## β-(AlxGa1−x)2O3 (x = 0.375)/β-(AlxGa1−x)2O3 (x = 0.625) heterojunction, coherently strained to (−201)-oriented β-Al0.25Ga1.75O3
a dielectric-dependent hybrid with spin–orbit coupling results
conduction band offset of β-Al1.25Ga0.75O3 with respect to β-Al0.75Ga1.25O3: 0.465 eV
calculated Eg(β-Al0.75Ga1.25O3): 5.82 eV
calculated Eg(β-Al1.25Ga0.75O3): 6.44 eV

## hexagonal GaN(10-10) with a cubic ZnS(110) overlayer, coincidence cell 2
r2SCAN+rVV10 with HSE06 band edges results
valence band offset of ZnS with respect to GaN: 0.0577 eV
conduction band offset of ZnS with respect to GaN: 0.262 eV

## nickelphosphide (Ni3P), (0 0 1) surface, spin polarization neglected
DFT-r2SCAN results
work function: 5.03 eV

## cubic Rb2O(110)/tetragonal ScVO4(101) interface
r2SCAN+rVV10 results
work of separation (WoS): 2.00 J m-2
minimum distance across the interface d_min: 1.89 Å
dipole potential step across the interface: -1.81 eV

## body-centered tetragonal In(101)/tetragonal LaOCl(001) Schottky contact
r2SCAN+rVV10 with HSE06 band edges results
remark: this method failed a lab check: a barrier's change between two metals on one substrate
electron injection barrier: 1.43 eV
hole injection barrier: 4.17 eV

## fcc Cu(110)/orthorhombic Sr2PdO3(001) interface
r2SCAN+rVV10 results
minimum distance across the interface d_min: 1.94 Å
dipole potential step across the interface: 2.24 eV

## Im-3m Mo(110) on F-43m ZnS(110)
r2SCAN+rVV10 results
remark: this method failed a lab check: work of separation
work of separation (WoS): 2.19 J m-2

## ZrTi2W2AlC4(10-10) surface (space group #194)
DFT-r2SCAN results
work function: 3.95 eV

## Rh(001)/YF3(001) interface
r2SCAN+rVV10 results
remark: this method failed a lab check: a work of adhesion's change between two substrates
interfacial cleavage energy: 0.810 J m-2
metal–substrate work of adhesion Wa (not exceeding 2σ_metal): 0.815 J m-2
θc: 137 °

## δ-ZnCl2(010)/trigonal SrMg2As2(10-11) interface
r2SCAN+rVV10 results
work of separation (WoS): 0.779 J m-2
minimum distance across the interface d_min: 2.32 Å
dipole potential step across the interface: 1.97 eV

## hexagonal Ti(10-11)/cubic In2O3(110) interface
r2SCAN+rVV10 results
minimum distance across the interface d_min: 1.85 Å
dipole potential step across the interface: 0.199 eV

## cubic SrO(100)/rhombohedral B(10-11) interface
r2SCAN+rVV10 results
minimum distance across the interface d_min: 1.46 Å
dipole potential step across the interface: -4.70 eV

## Fm-3m Au(100) on P4/nmm PbClF(001)
r2SCAN+rVV10 results
minimum distance across the interface d_min: 2.80 Å
dipole potential step across the interface: 0.321 eV

## hexagonal BeO(10-10)/L-Mg2NF(001) interface
r2SCAN+rVV10 results
work of separation (WoS): 1.29 J m-2
minimum distance across the interface d_min: 1.78 Å
dipole potential step across the interface: 1.19 eV

## delafossite CuGaO2 (space group #166), partner: Ag(001)
r2SCAN+rVV10 results
interfacial adhesion work W_adh with Ag(001) at the r²SCAN+rVV10 level: 0.99 J m-2

## MoTe2 on WTe2
r2SCAN+rVV10 with HSE06 band edges results
remark: this method failed a lab check: barrier for holes
valence band offset of WTe2 with respect to MoTe2: 0.319 eV

## monoclinic Ta2Se3(10-1)/cubic BaO(100) interface
r2SCAN+rVV10 results
remark: this method failed a lab check: work of separation
work of separation (WoS): 0.423 J m-2

## Fm-3m NaCl(100) on Fm-3m SrF2(110)
r2SCAN+rVV10 with HSE06 band edges results
valence band offset of NaCl with respect to SrF2: 2.62 eV
conduction band offset of NaCl with respect to SrF2: 0.239 eV

## rhombohedral SrSn2As2(0001)/rhombohedral ZnSnF6(01-12) interface
r2SCAN+rVV10 results
remark: this method failed a lab check: work of separation
work of separation (WoS): 0.305 J m-2

## R-3m As(0001) on Fm-3m Cu(111)
r2SCAN+rVV10 results
work of separation (WoS): 1.39 J m-2
minimum distance across the interface d_min: 2.34 Å
contact potential difference: -0.448 eV

## Na3CuTa4O12 (space group Pm)
DFT-HSE06 results
calculated electronic band gap: 2.32 eV

## Pd5InTe2 (space group #139)
DFT-r2SCAN results
modulus of elasticity in shear: 21 GPa
modulus of elasticity: 53 GPa

## Zn0.8125Cd0.1875S0.0625Se0.9375/ZnSe heterojunction, coherently strained to (001)-oriented GaAs
HSE06 with spin–orbit coupling results
conduction band offset of ZnSe with respect to Zn0.8125Cd0.1875S0.0625Se0.9375: 0.194 eV
valence band offset of Zn0.8125Cd0.1875S0.0625Se0.9375 with respect to ZnSe: 0.0133 eV
calculated Eg(Zn0.8125Cd0.1875S0.0625Se0.9375): 2.11 eV
calculated Eg(ZnSe): 2.32 eV

## Fm-3m YN(100) on Ia-3 Ho2O3(100)
r2SCAN+rVV10 results
work of separation (WoS): 0.672 J m-2
minimum distance across the interface d_min: 2.14 Å
dipole potential step across the interface: -0.465 eV

## Gd3ZrO (space group Pm-3m)
DFT-r2SCAN results
modulus of elasticity in shear: 38 GPa
modulus of elasticity: 95 GPa

## Ti3OsB4 (space group Pmmm)
DFT-r2SCAN results
modulus of elasticity in shear: 231 GPa
modulus of elasticity: 538 GPa

## orthorhombic CsS(101) with a zinc-blende ZnTe(110) overlayer, coincidence cell 2
r2SCAN+rVV10 with HSE06 band edges results
valence band offset of ZnTe with respect to CsS: -1.35 eV
conduction band offset of ZnTe with respect to CsS: -2.02 eV

## fcc Pt(100)/tetragonal Sr3Ti2O7(001) Schottky contact
r2SCAN+rVV10 with HSE06 band edges results
remark: this method failed a lab check: a barrier's change between two metals on one substrate
electron injection barrier: 0.599 eV
hole injection barrier: 2.85 eV

## HoCoNi2Be2(1 3 1) surface (space group #65)
DFT-r2SCAN results
work function: 4.07 eV

## SrNiO3 (space group #62)
DFT-r2SCAN results
net magnetic moment μ: 0.00 Bohr magnetons per atom

## ZnS(001)–Cu interface
DFT-r2SCAN results
energy per unit interface area: 1.05 J m-2

## ScSi on CdS(0001)
r2SCAN with HSE06 band edges results
remark: this method failed a lab check: a barrier's change between two contacts on one III–V crystal; this method failed a lab check: a barrier's change between two nitrides or other such compounds on Si or Ge
electron injection barrier: -0.643 eV
hole injection barrier: 2.81 eV